TiWHf2C4 (space group R3m) by HSE12s -> calculated energy gap 0.00 eV
Al2CuNiLa (1 0 0) (space group P4/nmm), 8.4 Å slab by HSE06 -> calculated energy gap 0.00 eV
Nb3Ta2 (space group Fmmm) by HSE06 -> calculated energy gap 0.00 eV
CuYSi (11-20) (space group P-6m2), 8.1 Å slab by HSE06 -> calculated energy gap 0.00 eV
InCuSTe (0 1 0) (space group Cc), 4.1 Å slab by PBEsol -> calculated energy gap 1.27 eV
MnMgRbCl6 (1 0 0) (space group C2), 9.8 Å slab by HSE06 -> calculated energy gap 1.79 eV
KLaYMnO5 (space group Imm2) by r2SCAN+rVV10 -> calculated energy gap 0.00 eV
Sn2CuPdLa (1 0 0) (space group P4/nmm), 4.5 Å slab by HSE06 -> calculated energy gap 0.00 eV